Calculated properties

Compound  Symmetry  System  Method  Result
Ti3As2O9  #4  NSP calculation  r2SCAN+U+rVV10  formation energy -2.5 eV per atom
iron indium rhenium oxide (FeInReO6)  #113  -  DFT (r2SCAN)  shear modulus 79 GPa; Young's modulus 209 GPa
CoSi2Bi  #2  -  r2SCAN+rVV10  volume 19 Å³ per atom
copper beryllium gallium selenide (CuBeGaSe3)  #8  -  DFT (r2SCAN)  volume 20 Å³ per atom